Simulation summary

polar orthorhombic (Pca21) ZrO2 with Sc on 18.8% of the cation sites and compensating vacancies on 4.69% of the O sites, stress-free, one quasi-random Zr26Sc6O61 cell, single domain, axis 1 the long one and 3 along the polarization as counted from fluorite by r2SCAN (remark: not checked against measurements; a more distorted form of the stress-free polar phase is lower) => piezoelectric coefficient d31 15.1 pm/V, piezoelectric coefficient d32 -7.0 pm/V, piezoelectric coefficient d15 11.9 pm/V, piezoelectric coefficient d24 46.3 pm/V
charge-compensated Gd/Ge co-doped polar orthorhombic ZrO₂ (Pca2_1) with Gd on 6.25% and Ge on 3.12% of cation sites and vacancies on 1.56% of O sites, σ = 0, Zr₂₉Gd₂GeO₆₃ SQS (one configuration), monodomain, direction 1 = longest axis, direction 3 = +P defined from the fluorite structure by HSE06 (remark: not checked against measurements) => piezoelectric coefficient d31 -1.7 pm/V, piezoelectric coefficient d32 -2.9 pm/V, piezoelectric coefficient d15 1.6 pm/V, piezoelectric coefficient d24 12.1 pm/V
charge-compensated Ga/Sc co-doped polar orthorhombic ZrO₂ (Pca2_1) with Ga on 6.25% and Sc on 6.25% of cation sites and vacancies on 3.12% of O sites, σ = 0, Zr₂₈Ga₂Sc₂O₆₂ SQS (one configuration), monodomain, direction 1 = longest axis, direction 3 = +P defined from the fluorite structure by PBEsol (remark: not checked against measurements; the polar phase is strongly distorted; uncertain, as one strain is very soft) => piezoelectric coefficient d31 0.8 pm/V, piezoelectric coefficient d32 -8.0 pm/V, piezoelectric coefficient d15 -2.5 pm/V, piezoelectric coefficient d24 18.5 pm/V
charge-compensated Gd/Si co-doped polar orthorhombic ZrO₂ (Pca2_1) with Gd on 12.5% and Si on 6.25% of cation sites and vacancies on 3.12% of O sites, σ = 0, Zr₂₆Gd₄Si₂O₆₂ SQS (one configuration), monodomain, direction 1 = longest axis, direction 3 = +P defined from the fluorite structure by HSE06 (remark: not checked against measurements; the polar phase is strongly distorted) => piezoelectric coefficient d31 -2.4 pm/V, piezoelectric coefficient d32 -1.6 pm/V, piezoelectric coefficient d15 0.2 pm/V, piezoelectric coefficient d24 11.4 pm/V
Sc- and V-codoped o-ZrO₂ (Pca2₁), Sc at 9.38% and V at 9.38% of the cation sublattice, σ = 0, Zr₂₆Sc₃V₃O₆₄ SQS (one configuration), monodomain, direction 1 = longest axis, direction 3 = +P defined from the fluorite structure by r2SCAN (remark: not checked against measurements) => piezoelectric coefficient d31 -3.2 pm/V, piezoelectric coefficient d32 -1.8 pm/V, piezoelectric coefficient d15 -12.5 pm/V, piezoelectric coefficient d24 -0.5 pm/V
Ga- and Ta-codoped o-HfO₂ (Pca2₁), Ga at 12.5% and Ta at 12.5% of the cation sublattice, σ = 0, Hf₂₄Ga₄Ta₄O₆₄ SQS (one configuration), monodomain, direction 1 = longest axis, direction 3 = +P defined from the fluorite structure by r²SCAN+rVV10 (remark: not checked against measurements; uncertain, as one strain is very soft) => piezoelectric coefficient d31 -11.4 pm/V, piezoelectric coefficient d32 -1.9 pm/V, piezoelectric coefficient d15 -7.7 pm/V, piezoelectric coefficient d24 9.1 pm/V